Calculated properties

## cubic germanium telluride
rev-vdW-DF2 results
calculated band gap: 0.35 eV
lab value: GeTe (R3m): optical gap 0.8 eV (crystalline, approximate absorption edge, probably Burstein-shifted above the true gap)

## Al4Sb3P in P-43m, -1% biaxial strain in the (001) plane
PW91 results
calculated band gap: 0.82 eV